{"compound": "TaS₂Cl₂", "space_group": "C2/m", "method": "r²SCAN+D4", "crystal density [g/cm3]": 4.79, "E_compound − E_competing phases [meV per atom]": 28}
{"compound": "Cs4ZnSe3", "space_group": "P213", "method": "r²SCAN+rVV10", "crystal density [g/cm3]": 4.45, "E_compound − E_competing phases [meV per atom]": 22, "cohesive energy Ec [eV per atom]": 2.87}
{"compound": "WMoO₆", "space_group": "P1̄", "method": "r²SCAN+U+rVV10", "crystal density [g/cm3]": 6.16, "E_compound − E_competing phases [meV per atom]": 0}
{"compound": "BiIrS", "space_group": "P2₁3", "experiment": "density 12.41 g/cm³ (pyrite type, 298 K, ordered, X-ray density)", "method": "r²SCAN+rVV10", "crystal density [g/cm3]": 12.28, "E_compound − E_competing phases [meV per atom]": -41, "cohesive energy Ec [eV per atom]": 4.73}
{"compound": "Sr₅Bi₂Te₂", "space_group": "P2₁/c", "method": "r²SCAN+rVV10", "crystal density [g/cm3]": 5.50, "E_compound − E_competing phases [meV per atom]": 24, "cohesive energy Ec [eV per atom]": 3.73}
{"compound": "Y₃CoSi₅", "space_group": "P6̄2m", "method": "r²SCAN+rVV10", "crystal density [g/cm3]": 4.87, "E_compound − E_competing phases [meV per atom]": 196, "cohesive energy Ec [eV per atom]": 5.26, "D(EF) [per eV per atom]": 0.43}
{"compound": "Sr₂CdWO₆", "space_group": "P2₁/c", "method": "r2SCAN", "crystal density [g/cm3]": 6.90, "E_compound − E_competing phases [meV per atom]": -6, "cohesive energy Ec [eV per atom]": 5.60}
{"compound": "LiMgTiSbO₆", "space_group": "R3", "method": "r2SCAN", "crystal density [g/cm3]": 4.62, "E_compound − E_competing phases [meV per atom]": 28, "cohesive energy Ec [eV per atom]": 5.28}
{"compound": "RbHf₇Nb₂N₁₀", "space_group": "R3̄m", "method": "r2SCAN", "crystal density [g/cm3]": 11.33, "E_compound − E_competing phases [meV per atom]": 48, "cohesive energy Ec [eV per atom]": 6.95, "D(EF) [per eV per atom]": 0.24}
{"compound": "BiScO4", "space_group": "Pca21", "method": "r2SCAN", "crystal density [g/cm3]": 6.53, "E_compound − E_competing phases [meV per atom]": 60, "cohesive energy Ec [eV per atom]": 5.05}
{"compound": "Li₂TiN₂", "space_group": "Ibca", "method": "r2SCAN", "crystal density [g/cm3]": 2.76, "E_compound − E_competing phases [meV per atom]": -10, "cohesive energy Ec [eV per atom]": 4.74}
{"compound": "TiTaS", "space_group": "P4/nmm", "method": "r2SCAN", "crystal density [g/cm3]": 8.38, "E_compound − E_competing phases [meV per atom]": 73, "cohesive energy Ec [eV per atom]": 6.23, "D(EF) [per eV per atom]": 0.41}
{"compound": "TaS₅", "space_group": "P2₁/m", "method": "r²SCAN+D4", "crystal density [g/cm3]": 4.37, "E_compound − E_competing phases [meV per atom]": 101, "D(EF) [per eV per atom]": 0.27}
{"compound": "Os₃Ir", "space_group": "P6₃/mmc", "method": "r2SCAN", "crystal density [g/cm3]": 22.56, "E_compound − E_competing phases [meV per atom]": -3, "cohesive energy Ec [eV per atom]": 7.88, "D(EF) [per eV per atom]": 0.60}
{"compound": "MgWC2", "space_group": "R-3m", "method": "r2SCAN", "crystal density [g/cm3]": 8.89, "cohesive energy Ec [eV per atom]": 5.99, "D(EF) [per eV per atom]": 0.187}
{"compound": "Na₃GeTeSe₂", "space_group": "P2₁/c", "method": "r²SCAN+rVV10", "crystal density [g/cm3]": 3.81, "cohesive energy Ec [eV per atom]": 3.13}
{"compound": "K₂C₆ON₈", "space_group": "Fddd", "method": "r2SCAN", "crystal density [g/cm3]": 2.21, "E_compound − E_competing phases [meV per atom]": 61, "cohesive energy Ec [eV per atom]": 5.51}
{"compound": "InP", "space_group": "Pa3̄", "experiment": "InP (F-43m): density 4.78 g/cm³ (single crystal, 298 K)", "method": "PBEsol", "crystal density [g/cm3]": 5.26, "E_compound − E_competing phases [meV per atom]": 107, "D(EF) [per eV per atom]": 0.00}
{"compound": "Ni₄Al₄O₄(AsO₃)(AsO₄)₃", "space_group": "P1", "method": "r²SCAN+U", "crystal density [g/cm3]": 4.75}
{"compound": "CsAgPH", "space_group": "Pnma", "method": "r2SCAN", "crystal density [g/cm3]": 4.13, "E_compound − E_competing phases [meV per atom]": 36, "cohesive energy Ec [eV per atom]": 2.63}
{"compound": "NiBeZn", "space_group": "I4mm", "method": "r2SCAN", "crystal density [g/cm3]": 7.08, "E_compound − E_competing phases [meV per atom]": 110, "cohesive energy Ec [eV per atom]": 3.53, "D(EF) [per eV per atom]": 0.39}
{"compound": "Hg2Cd3ZnF12", "space_group": "Pmm2", "method": "r²SCAN+rVV10", "crystal density [g/cm3]": 7.43, "cohesive energy Ec [eV per atom]": 3.21}
{"compound": "CoCu₃Al₄", "space_group": "P4/mmm", "method": "r2SCAN", "crystal density [g/cm3]": 5.93, "E_compound − E_competing phases [meV per atom]": 21, "cohesive energy Ec [eV per atom]": 4.15, "D(EF) [per eV per atom]": 0.16}
{"compound": "Hf3Ni3Sb4", "space_group": "I-43d", "method": "r²SCAN+rVV10", "crystal density [g/cm3]": 10.88, "E_compound − E_competing phases [meV per atom]": 26, "cohesive energy Ec [eV per atom]": 5.23}